Calculated properties

Task: estimate the r2SCAN+rVV10 result for a (110)-oriented inverse perovskite PbBa3O surface.
Answer: work function 1.8 eV

Q: What does r2SCAN give for the (111) surface of Heusler Rh2CuSn (Fm-3m)?
A: The work function is 4.5 eV.

Q: What does revTPSS give for N in an interstitial position (N_i) in AlTa3C (Cmcm)?
A: The binding energy of one added N atom is 1.10 eV, the volume that one added N atom takes up is 5.9 Å³ and the change of the cell's net moment with one N atom added is 0.00 μB.

Task: estimate the r2SCAN result for a (001)-oriented Pt12Mn3Ta surface (P4/mmm).
Answer: surface energy 2.1 J/m2

Task: estimate the r2SCAN result for Nb5Te (Cmmm).
Answer: density 8.86 g/cm³, energy above competing phases 75 meV/atom, cohesive energy 5.84 eV/atom and states at Fermi level 0.62 per eV per atom

Task: estimate the r2SCAN+rVV10 result for BaZn2O3 (Immm).
Answer: shear modulus 58 GPa and Young's modulus 152 GPa

Task: estimate the HSE06 result for HfSnO4 (Cmmm).
Answer: least vertical distance from the electrons' band to the next, near its edge, in HSE06, up to 5 eV 2.06 eV

Q: What does r2SCAN give for W5Nb4 (I4/mmm)?
A: The mean surface energy of the equilibrium shape is 2.96 J/m², the flatness of the equilibrium shape is 1, the elongation of the equilibrium shape is 1.05, the sphericity of the equilibrium shape is 0.94 and the formation energy of a 5 nm particle is 0.352 eV per atom.

Task: estimate the r2SCANh result for Al15ScSi8Se8 (C2).
Answer: formation energy -0.4 eV/atom

Task: estimate the rev-vdW-DF2 result for Sn2CaI6 (R-3m).
Answer: computed least direct gap 1.87 eV

Q: What does RPBE give for a (101)-oriented NiPrGe surface (Pnma)?
A: The adsorption energy of H by RPBE is -0.59 eV, the adsorption energy of CO by RPBE is -1.705 eV and the adsorption energy of H less that of CO by RPBE is 1.12 eV.

Q: What does HSE06 give for MgSbF5 (P2_1/c)?
A: The computed band gap is 5.6 eV.

Task: estimate the r2SCAN, averaged at 300 K, over all directions result for CdCa2S3 (Fdd2).
Answer: mean hole mass 6.86 mₑ

Task: estimate the r2SCAN result for a (01-15)-oriented Nb3N2 surface (R-3c).
Answer: surface energy 2.6 J/m2

Q: What does r2SCAN give for NbTi8Al7N16 (P-1)?
A: The net magnetic moment is 0.0 μB/atom.

Task: estimate the r2SCAN result for SnCdCu2Se3S (Cm).
Answer: density 5.50 g/cm³, energy above competing phases 13 meV/atom and cohesive energy 3.30 eV/atom

Q: What does r2SCAN+rVV10 give for P4N3Cl11 (R3)?
A: The depth of the self-trapped hole's level is 2.28 eV and the hole self-trapping energy is 0.722 eV.

Q: What does r2SCAN give for a (102)-oriented GaAg2BS4 surface (I-4)?
A: The surface energy is 0.4 J/m2.

Task: estimate the r2SCAN+rVV10 result for the (100) surface of Bi2SeS2 (Pnma).
Answer: ionization energy 5.7 eV

Task: estimate the r2SCAN+rVV10 result for CuGa5Se8 (C2).
Answer: volume 23 Å³/atom

Task: estimate the r2SCAN result for a neutral Cu monovacancy (VCu) in ThCu2K2Se4 (C2/m) (μ_Cu at the Cu-rich limit).
Answer: formation energy 0.5 eV

Q: What does r2SCANh give for calcite-type InBO3?
A: The computed least direct gap is 5.06 eV, the density is 5.54 g/cm³ and the energy above competing phases is -96 meV/atom.

Q: What does the study of doping limits (r2SCAN, against HSE06's band edges) give for ScAgBa2O4 (P4/mmm)?
A: The n-type doping limit below the conduction-band bottom is 0.858 eV and the p-type doping limit above the valence-band top is 0.64 eV.

Task: estimate the r2SCAN result for CdAg3Sr4 (Pmm2).
Answer: formation energy -0.3 eV/atom